Calculated properties

Au3Cu (Pm-3m), -2% biaxial strain in the (111) plane
functional: optB88-vdW
remark: doubtful
density of states N(E) averaged over approximately E_F ± 0.2 eV: 0.292 states/eV per atom
Fermi-surface average of v_F: 8.964 10⁵ m/s

CuCo₂Ti₃ (P3̄m1)
functional: EAM (force field)
lowest optical phonon frequency at Γ (imaginary shown as negative): 113.8 cm-1